Computed values

crystal; space group; method; enthalpy of formation [eV per atom]
GaIn5P3Sb3; Pmm2; r²SCAN; -0.28